We ran DFT (r2SCAN) on a Ga atom (bonded to 4 O; 3.30 Å from the defect) at interstitial H (charge -1; as H on metal; nearest metals Zn at 1.7 Å, Ga at 1.8 Å, Ga at 3.0 Å, Zn at 3.3 Å and Ga at 3.3 Å) in amorphous InGaZnO4 (cooled at 3 K/ps) (remark: such values missed their lab check; a learned potential made the glass; usually not the lowest form at this charge; includes a lasting rearrangement of the glass) and found that its quadrupole coupling C_Q of ⁷¹Ga is 10.4 MHz and its field-gradient asymmetry η is 0.85.

We ran r2SCAN+rVV10 on the etch step *Hf + *OH + HF(g) + H2O(g) → *Hf-F + H2O(g) + H2O(g) (HF turning OH into H2O, with H2O as the proton's relay) on amorphous HfO2 with 6.7 OH per nm² (1.19 nm² cell) (remark: one patch of a glass that a learned potential made) and found that its Bader charge of the reacting Hf atom at the transition state is 2.75 e and its Bader charge of the reacting F atom at the transition state is -0.78 e.

We ran r2SCAN+rVV10 on a surface O atom (bonded to Si, and to Al of the adsorbate; 0.4 Å below the adsorbate-free surface's top heavy atom) beside the adsorbed product of the step Al-O-H* + HfCl4 → Al-O-HfCl3* + HCl (earlier: AlMe3 monomer binds at O-H and loses Me as CH4, then H2O replaces the grafted group's Me with OH, releasing CH4 (twice)) on α-cristobalite SiO2 (101) with silanol number αOH = 4.9 nm⁻² (single silanols) (coverage 0.61 per nm²) (remark: the product may have lower forms) and found that its bond length O-Si is 1.59 Å and its bond length O-Al (to the adsorbate) is 1.71 Å.

We ran transition-state theory on r2SCAN+rVV10 on (2,4-dimethylpentadienyl)(ethylcyclopentadienyl)ruthenium adsorbed on a full inhibitor layer of butanal (bound by butanal → C4H7O* + ½ H2; 3.8 per nm²) on bare Ru(0001) (1.57 nm² cell) (remark: not checked against measurements; with estimated vibrations) and found that its Arrhenius activation energy of molecular desorption (250 °C) is 0.62 eV, its log10 of the prefactor of molecular desorption in s⁻¹ (250 °C) is 18.9, its log10 of the rate constant of molecular desorption in s⁻¹ (150 °C) is 11.5 and its log10 of the rate constant of molecular desorption in s⁻¹ (250 °C) is 12.9.

We ran harmonic transition-state theory on rev-vdW-DF2 on the reaction MoO2Cl2* → MoOCl2* + O* on Mo(110) precovered with 6.2 O per nm² (1.12 nm² cell) (remark: this method missed its lab check on clean surfaces' barriers; the layer rearranges into a higher form than its reference, and a lower one may exist; an adsorbed state may be short-lived) and found that its log10 of the backward rate constant in s⁻¹ (300 °C, per site at unit coverages) is 7.6.